Computed values

CCSD(T)//ωB97X-D3(BJ) gives the gas-phase reaction Si(CH3)3(OCH3) + Si(OH)3(Si(OH)3) → Si(CH3)3(Si(OH)3) + Si(OH)3(OCH3) (second reactant: a molecular model of an oxygen vacancy, which is an Si-Si bond; surface modeled: silica) (remark: not checked against measurements) a reaction enthalpy at 298 K of -17.2 kJ/mol.
HSE06 gives a substitutional Pt impurity (Pt_Si) in diamond cubic Si (lowest-energy structure taken separately for each charge) (remark: the spin is unsure) a change in formation energy at a hydrostatic volume change of -1.5% (charge 0) of -21 meV, a change in formation energy at a hydrostatic volume change of +1.5% (charge 0) of 18 meV, a change in formation energy at -2% biaxial strain in the (001) plane in the most favourable orientation (charge 0) of -388 meV, a change in formation energy at +2% biaxial strain in the (001) plane in the most favourable orientation (charge 0) of -136 meV, a change in formation energy at -1% strain under uniaxial stress along [110] in the most favourable orientation (charge 0) of -86 meV and a change in formation energy at +1% strain under uniaxial stress along [110] in the most favourable orientation (charge 0) of -97 meV.
rev-vdW-DF2 predicts that an ordered monolayer of the sulfonic acid C10H5F17O3S (R-SO3H → RSO3* + ½ H2, R = 1H,1H,2H,2H-perfluorodecyl) on adsorbate-free Cu(111) surface (3.04 molecules/nm², 1 per cell) has a number of gauche bonds in the tails of 0 per cell, a mean number of bonds to the surface of 3 per molecule and a mean bond length from the molecule's O to the surface's Cu of 2.18 Å.
transition-state theory on r2SCAN+rVV10 gives a single Cu adatom on Ru(0001) (remark: this method missed its lab check on barriers; the program warned about an electronic state) a rate per path of hopping in the easiest direction (25 °C) of 1.5e+10 s⁻¹ and a rate per path of hopping in the easiest direction (100 °C) of 4.1e+10 s⁻¹.
TASK on r2SCAN geometries predicts that Ga-site-doped GaN (P63mc, [Ge]/([Ge]+[Ga]) = 6.25%, N_Ge = 2.7×10²¹ cm⁻³) (periodically repeated neutral dopants, lattice constants fixed at the undoped r2SCAN values, no SOC) (remark: the same calculation in HSE06 missed its lab check; the Fermi level is uncertain) has a Fermi level above the valence band edge of 4.632 eV and a rise of the absorption edge of 1.975 eV.
r2SCAN gives an O vacancy holding one H in amorphous Ga-Zn oxide (Ga:Zn = 2:1) (charge state 0, H bonded to Ga (1.58 Å) and Zn (1.92 Å), closest O 2.53 Å away from H) (remark: a learned potential made the glass) a Bader charge of H of -0.45 e.
PBE0-D3(BJ)//ωB97X-D3(BJ) predicts that gaseous GaMe3 (name: trimethylgallium (TMGa)) (remark: not checked against measurements) has an adiabatic ionization energy of 8.44 eV.
harmonic transition-state theory on optB88-vdW//rev-vdW-DF2 predicts that the reaction CH3C* → CH2C* + H* on Si-terminated tetragonal MoSi2(112) (remark: the same calculation in rev-vdW-DF2 missed its lab check on barriers; the surface itself rearranges) has a log10 of the backward rate constant in s⁻¹ (300 °C, per site at unit coverages) of 3.6.
LAK on r2SCAN+rVV10 geometries predicts that 2H-MoS2 (P63/mmc) doped on the Mo site to V/(V + Mo) = 12.5% (2.3×10²¹ cm⁻³) (layered bulk crystal, periodic neutral dopants, pristine r2SCAN+rVV10 cell, no SOC) (remark: the same calculation in HSE06 missed its lab check) has an optical effective mass along c (undoped host with as many holes in rigid bands) of 1.14 m_e and an optical effective mass perpendicular to c (undoped host with as many holes in rigid bands) of 0.899 m_e.
rev-vdW-DF2 with HSE06 band edges predicts that the Al interstitial (Al_i) in As2Se3 in C2/m, monoclinic (chemical potentials referenced to the elemental phases) (remark: a lower state may be missing; not checked against measurements) has a formation energy with Fermi level in mid gap of -0.85 eV and a most stable charge with Fermi level in mid gap of 1 e.
ωB97M-V//ωB97X-D3(BJ) gives the gas-phase dissociative electron attachment e⁻ + SbMe2(iPr) → SbMe(iPr)⁻ + CH3 (remark: not checked against measurements) a thermochemical threshold energy at 0 K of 1.58 eV.
HSE06 predicts that a Ga atom (bonded to 1 H at 1.60 Å and 3 N at 1.95 to 1.96 Å; 2.3 Å from the defect's centre; 0.7 Å into the GaN from the interface at the Ga face (0001) of GaN) at an N vacancy (charge -1; 1.5 Å into the amorphous Si3N4 from the interface at the Ga face (0001) of GaN) in a stack of Si3N4 on the polar faces of GaN (remark: one small model of the interface; a bond of the stack has broken) has an intrinsic-atomic-orbital (IAO) charge of Ga (ground state) of 0.73 e.